Calculated properties

With r²SCAN, we obtain for ZnGa2SnO6 (No. 146) ([11-20] axis strained uniaxially by +1%) a hole mass (harmonic mean over directions) of 1.978 m_e, an energy relative to the unstrained cell of 0.896 meV/atom and a uniaxial stress, positive in tension of 2.413 GPa. Calculations on Ga3Se2S (No. 156) (-1.5% (0001) biaxial strain) with r²SCAN+D3(BJ) yield a hole mass (harmonic mean over directions) of 0.393 m_e, an energy relative to the unstrained cell of 4.745 meV/atom and a mean in-plane stress, positive in tension of -2.115 GPa. Calculations on alpha-plumbous oxide (No. 129) (shear strain of +2.25% between the [100] and [001] directions) with r²SCAN+rVV10 yield a hole mass (harmonic mean over directions) of 2.671 m_e, an energy relative to the unstrained cell of 0.670 meV/atom and a shear stress of 0.481 GPa. Calculations on ordered Ga0.2Al0.8As0.2Sb0.8 (No. 44) with revTPSS yield a hole mass (harmonic mean over directions) of 0.169 m_e. With r²SCAN+D3(BJ), we obtain for C32H34N2O2S2 (No. 2) (remark: doubtful) a hole mass (harmonic mean over directions) of 5.606 m_e. With optB86b-vdW, we obtain for xenon (Xe) (No. 194) a hole mass (harmonic mean over directions) of 2.192 m_e. With revTPSS, we obtain for ZrMoWO8 (No. 8) (remark: doubtful) a hole mass (harmonic mean over directions) of 2.168 m_e. Calculations on RbMg4As3 (P4/mmm) with PBEsol+D3(BJ) yield a hole mass (harmonic mean over directions) of 0.726 m_e. Calculations on Ti3Pt2NiSi3 (P3m1) (-1% uniaxial strain along [11-20]) with LAK yield a hole mass (harmonic mean over directions) of 1.124 m_e. With r²SCAN, we obtain for ordered Mg0.5Zn0.5S0.5Se0.5 (No. 160) a hole mass (harmonic mean over directions) of 0.463 m_e. Calculations on H3Se2 (No. 1) (under 1 GPa pressure) with r²SCAN (remark: doubtful) yield a hole mass (harmonic mean over directions) of 1.918 m_e. Calculations on C2ClNO (No. 2) with PBEsol+D3(BJ) (remark: doubtful) yield a hole mass (harmonic mean over directions) of 3.572 m_e. Calculations on calcium ferrite-type CaAl2O4 (Pnma) (at 12 GPa) with EV93 yield a hole mass (harmonic mean over directions) of 1.425 m_e. With LDA, we obtain for C8H18N2Se4 (No. 12) (fixed C8H18N2S4 cell) a hole mass (harmonic mean over directions) of 2.947 m_e. Calculations on Al2B3P4As (No. 160) with TASK yield a hole mass (harmonic mean over directions) of 0.382 m_e. With MN15-L, we obtain for ordered Na0.5Li0.5ScS2 (No. 156) a hole mass (harmonic mean over directions) of 0.592 m_e. Calculations on Be2Zn3Se2Te3 (R3m) with SCAN yield a hole mass (harmonic mean over directions) of 0.296 m_e. Calculations on Pb5STe4 (R-3m) (+2.25% biaxial strain in the (11-20) plane) with MS2 yield a hole mass (harmonic mean over directions) of 0.119 m_e, an energy relative to the unstrained cell of 8.421 meV/atom and a mean in-plane stress, positive in tension of 1.818 GPa. With r²SCAN+D3(BJ), we obtain for orthorhombic elemental iodine (remark: doubtful) a hole mass (harmonic mean over directions) of 1.470 m_e. Calculations on Mg2Sc3GaO8 (R-3m) with r²SCAN (remark: doubtful) yield a hole mass (harmonic mean over directions) of 1.286 m_e. Calculations on ordered Al0.5Ga0.5VO4 (No. 2) with r²SCAN (remark: doubtful) yield a hole mass (harmonic mean over directions) of 2.300 m_e. With r²SCAN, we obtain for ordered Mg0.25Zn0.75WS4 (No. 5) (remark: doubtful) a hole mass (harmonic mean over directions) of 0.527 m_e. Calculations on C34H22S4 (No. 12) (under 1.5 GPa pressure) with r²SCAN+D3(BJ) yield a hole mass (harmonic mean over directions) of 0.913 m_e. Calculations on GeSc4Se7 (P-3m1) with rev-vdW-DF2 yield a hole mass (harmonic mean over directions) of 0.564 m_e. With GGA-PBEsol, we obtain for Ga4AlP5 (R3m) (+2.4% biaxial strain in the (0001) plane, other dimensions held) a hole mass (harmonic mean over directions) of 0.224 m_e, an energy relative to the unstrained cell of 14.22 meV/atom and a mean in-plane stress, positive in tension of 4.622 GPa. With r²SCAN, we obtain for Sb2SeO6 (Ccce) a hole mass (harmonic mean over directions) of 1.347 m_e and a median energy of the optical transitions of 6.215 eV. With r²SCAN+D3(BJ), we obtain for C22H24S2 (P-1) (at 0.5 GPa) (remark: doubtful) a hole mass (harmonic mean over directions) of 2.735 m_e. Calculations on Mg2CuGaSe4 (No. 39) with r²SCAN (remark: doubtful) yield a hole mass (harmonic mean over directions) of 0.626 m_e. Calculations on SnCd3S4 (No. 6) with GGA-PBEsol yield a hole mass (harmonic mean over directions) of 0.840 m_e, a shear modulus (Hill average) of 9.31 GPa, a Young's modulus (Hill average) of 26.03 GPa, a median energy of the optical transitions of 4.442 eV and a Poisson's ratio (Hill average) of 0.398. With r²SCAN+D3(BJ), we obtain for PbH3Cl (Cmc21) a hole mass (harmonic mean over directions) of 1.500 m_e. With GFN1-xTB (tight binding), we obtain for anatase (titanium(IV) oxide) (shear strain of +2.25% between the [001] and [100] directions) (remark: doubtful) a hole mass (harmonic mean over directions) of 1.225 m_e. Experimentally, unstrained TiO2 (anatase, I41/amd) has a hole mass of 0.8 m_e (298 K). Calculations on ordered Ga0.5Al1.5BN3 (No. 156) (under 5 GPa pressure) with GGA-PBEsol yield a hole mass (harmonic mean over directions) of 0.843 m_e.